First-principles data

Compound  Case  Theory  Remark  log10 of the Co(0001)/SiO₂ uptake rate ratio at 150 °C  log10 of the Co(0001)/SiO₂ uptake rate ratio at 250 °C  log10 of the Co(0001)/SiO₂ uptake rate ratio at 350 °C
clean Co(0001) surface versus an a-SiO₂ surface with 4.1 OH groups per nm²  initial uptake of isopropoxodimethylaluminium with no inhibitor, under 10 Pa of precursor  transition-state theory on optB88-vdW//r²SCAN+rVV10 (no better than guessing on published processes)  r2SCAN+rVV10 missed its lab check on sticking probabilities; first steps on ideal surfaces, not a film's selectivity; one patch of a glass that a learned potential made; the reference surface relaxed to a lower form; the slab has a lower form; this approach missed its lab check on selectivity; uptake on SiO2 may be too high  0.0  0.0  0.0